Computed values

Compound	Symmetry	Functional	Formation energy [eV per atom]
Zn2Zr7N10	C2/m	r2SCAN meta-GGA	-1.5